Calculated properties

We ran r²SCAN with HSE06 band edges on a vacant B site in hexagonal Ca3SbBO3 [P63/mmc] (under the most favorable growth conditions for the defect) (remark: further charges may be stable) and found that its energy of defect formation with the Fermi level at the gap centre is 5.45 eV.
We ran r²SCAN+rVV10 on Ag3SbBr8 [R-3m] and found that its calculated band gap is 0.00 eV.